Simulation summary

1. single In atom adsorbed on the pristine β-Si$_{3}$N$_{4}$(0001) surface: r²SCAN+rVV10 (remark: this method missed its lab check on metal adatoms; the adatom is metastable, as it's lower once it enters or rearranges the surface; the surface is metastable, as it has a lower form) energy of adsorption from the free atom (negative for stable adsorption) -3.097 eV